Simulation summary

amorphous phase of SiO2, one Ar atom by transition-state theory on r2SCAN+rVV10 (remark: not checked against measurements; a learned potential made the glass; uncertain by an order of magnitude or more) → base-10 logarithm of the dilute-gas permeability P in mol/(m s Pa) at 25 °C, median across 5 cells -34.0